Computed values

formula & space group & theory & result \\
\hline
Ag2In2Te3S & C2 & r²SCAN+rVV10 and r²SCAN & elastic constant (C11) 64.2 GPa; elastic constant (C12) 40.7 GPa; elastic constant (C13) 32.2 GPa; elastic constant (C22) 59.1 GPa; elastic constant (C23) 41.3 GPa; elastic constant (C33) 59.5 GPa \\
BaSr2Mn2Si4O14 & C2 & r²SCAN+U and HSE06 & elastic constant (C11) 182 GPa; elastic constant (C12) 72.4 GPa; elastic constant (C13) 62.1 GPa; elastic constant (C22) 215 GPa; elastic constant (C23) 62.0 GPa; elastic constant (C33) 175 GPa \\
SrMg2MoN4 & Pmn21 & r2SCAN & elastic constant (C11) 189 GPa; elastic constant (C12) 110 GPa; elastic constant (C13) 92.4 GPa; elastic constant (C22) 126 GPa; elastic constant (C23) 53.0 GPa; elastic constant (C33) 175 GPa \\
Pb2(BO3)Br & P321 & r2SCAN & elastic constant (C11) 71.5 GPa; elastic constant (C12) 41.9 GPa; elastic constant (C13) 15.5 GPa; elastic constant (C33) 37.3 GPa; elastic constant (C44) 13.2 GPa; elastic constant (C14) -0.1 GPa \\